We ran r2SCAN meta-GGA on LaAuGa in #194 and found that its calculated bandgap is 0.0 eV. We ran HSE06+D3 on InGaCl6 in #5 and found that its calculated bandgap is 5.2 eV. When CdY2GaO in P4/mmm is calculated with HISS, the calculated bandgap is 0.0 eV. When KTi2PbO6 in #15 is calculated with WC, the calculated bandgap is 0.0 eV. We ran TPSSh on C6F8O4 in #2 (P = 3 GPa) and found that its calculated bandgap is 3.9 eV. We ran DFT (PBEsol) on orthorhombic NiGe ((001) biaxial strain, ε = +2%) and found that its calculated bandgap is 0.0 eV. When IrInS4 in #10 is calculated with r2SCAN meta-GGA, the calculated bandgap is 0.7 eV. We ran HSEsol on CSi4 in #141 and found that its calculated bandgap is 0.0 eV. Measurements on Si0.8C0.2 (alloy, amorphous) find a band gap of 2.0 eV (film, plasma-deposited from SiH4 and C2H4). We ran SCAN0 on hexagonal GeSb4Te7 in P-3m1 (+3% shear strain between [0001] and [1-100]) (remark: doubtful) and found that its calculated bandgap is 1.1 eV. In experiments on GeSb4Te7 (amorphous), the optical gap is 0.5 eV (film, optical transmission). We ran HSE03 on CdHgS2 in #123 and found that its calculated bandgap is 0.0 eV. When Ti2TaMoCu2 in #99 is calculated with HSE06 hybrid DFT, the calculated bandgap is 0.0 eV. When MgBH5 in #15 is calculated with HSE06 hybrid DFT, the calculated bandgap is 5.6 eV. We ran HSE06 hybrid DFT on TaNbAs2 in #44 ((001) biaxial strain, ε = +1.2%) and found that its calculated bandgap is 0.0 eV. When Zr8W in #139 ((001) biaxial strain, ε = +0.5%) is calculated with HSE12, the calculated bandgap is 0.0 eV. We ran DFT-LDA on ScInAl2N4 in #156 (-1% uniaxial strain parallel to [0001]) and found that its calculated bandgap is 1.8 eV. When Cu2ZnGeTe4 in #82 (+1.5% uniaxial strain parallel to [001]) is calculated with HSE12, the calculated bandgap is 0.8 eV.